Simulation summary

near-surface F migration away from the bulk at Al-terminated θ-CuAl2(001), the most weakly bound atom of an adsorbed layer of 9.6 F atoms/nm² (7 per cell), with the others left on the surface, from its most stable site up to 2.15 Å deep to that on the surface; r²SCAN+rVV10 on rescaled rev-vdW-DF2 geometries (remark: not checked against measurements; the layer reconstructs the surface, and other reconstructions may be lower; a whole plane shifted sideways, so it may depend on the slab's size; metastable, as a structure with a displaced host atom lies lower; the saddle leads to a state with a displaced host atom); E_a (overall, without ZPE): 0.35 eV
polar orthorhombic (Pca21) ZrO2 with Ce on 6.25% of the cation sites, (111) film at +1% biaxial strain, one quasi-random Zr30Ce2O64 cell, uniform polarization reversal with the polar and spacer layers swapping roles; r²SCAN+rVV10 (remark: not checked against measurements); polarization switching barrier: 28.7 meV per formula unit; relative energy of the reversed state (initial state = 0, dopants not redistributed): 0.0 meV per formula unit; spontaneous polarization P_s (half the switched charge along c): 48.4 μC/cm²; OOP spontaneous polarization: 27.9 μC/cm²